{"compound": "a-HfO2 (6.7 OH/nm²)", "system": "HfCl4 adsorbed on a full inhibitor layer of HCOOH (bound by HCOOH + OH* → CHO2* + H2O; 6.7 per nm²), A = 1.19 nm² per cell", "method": "ωB97M-V//r2SCAN+rVV10", "remark": "not checked against measurements; one patch of a glass that a learned potential made", "energy of molecular adsorption, with negative values meaning bound [eV]": -1.35}
{"compound": "bare (111) face of copper", "system": "reaction C2H2N3* + H2 → triazole + H* at a full inhibitor layer of 1,2,4-triazole (bound by triazole → C2H2N3* + ½ H2; 5.4 per nm²), supercell area 1.48 nm², p_gas = 10 Pa", "method": "transition-state theory on r2SCAN+rVV10", "remark": "this method missed its lab check on layers' densities and losses; with estimated vibrations", "Ea for desorption of the gaseous product (Arrhenius, 250 °C) [eV]": 0.55, "log10 of the pre-exponential factor for product desorption in s⁻¹ at 250 °C": 17.2, "lg(k_des/s⁻¹) for gaseous product desorption, T = 250 °C": 11.9}
{"compound": "bare (110) face of tungsten", "system": "reaction Mo(C6H6)2 → Mo(C6H6)* + C6H6* at a full inhibitor layer of butanethiol (bound by BuSH → C4H9S* + ½ H2; 6.1 per nm²), less one molecule per cell,, supercell area 1.48 nm², p_gas = 10 Pa", "method": "transition-state theory on optB88-vdW//r2SCAN+rVV10", "remark": "not checked against measurements; from a constrained structure, not a true saddle; the inhibitors move aside, over an unknown barrier; the reference layer relaxed to a lower form; the top may be a constrained point on the way into the layer; with estimated vibrations", "log k (base 10, k in s⁻¹) for the surface reaction from the adsorbed state at 250 °C": -43.2}
{"compound": "pristine TiN(100)", "system": "reaction Y(MeCp)3 → Y(MeCp)2* + MeCp* (Y(MeCp)3 = tris(methylcyclopentadienyl)yttrium) at a full inhibitor layer of butanethiol (bound by BuSH → C4H9S* + ½ H2; 5.6 per nm²), A = 1.78 nm² per cell", "method": "rev-vdW-DF2//r2SCAN+rVV10", "remark": "not checked against measurements; a structure isn't fully relaxed; a surface atom is drawn up, over an unknown barrier; from a constrained structure, not a true saddle; its electronic state is in doubt; the reference layer relaxed to a lower form", "ΔE‡ relative to the separated reactants [eV]": 7.92, "energy barrier with respect to the adsorbed state [eV]": 8.41, "ΔETS = ETS(with inhibitor) − ETS(without inhibitor), best site on each surface [eV]": 8.29}
{"compound": "a-SiO2 (4.1 OH/nm²)", "system": "reaction O-[C10H23Si]* + Hf(NMe2)4 → O-Hf(NMe2)3* + [C10H23Si]NMe2 (Hf(NMe2)4 = tetrakis(dimethylamido)hafnium) at a full inhibitor layer of (dimethylamino)dimethyl(octyl)silane (bound by SiMe2(nOct)(NMe2) + H* → SiC10H23* + C2H7N; 2.8 per nm²), A = 1.45 nm² per cell", "method": "r2SCAN+rVV10", "remark": "not checked against measurements; one patch of a glass that a learned potential made; the slab has a lower form", "ΔE‡ relative to the separated reactants [eV]": 1.81, "energy barrier with respect to the adsorbed state [eV]": 2.83, "energy of the adsorbed products relative to the separated reactants [eV]": 0.99, "overall energy change of reaction from isolated reactants to isolated products [eV]": 0.57}
{"compound": "bare (0001) face of ruthenium", "system": "reaction [C2H5O]* + Ru(PhEt)(Et-chd) → [C2H5O]Ru(PhEt)* + Et-chd (Ru(PhEt)(Et-chd) = (1-ethyl-1,4-cyclohexadiene)(ethylbenzene)ruthenium) at a full inhibitor layer of ethanol (bound by EtOH → C2H5O* + ½ H2; 5.7 per nm²), supercell area 1.57 nm², p_gas = 10 Pa", "method": "transition-state theory on optB88-vdW//r2SCAN+rVV10", "remark": "not checked against measurements; from a constrained structure, not a true saddle; the products lie above the transition state; with estimated vibrations", "log10 of the reactive sticking probability at 250 °C": -24.1}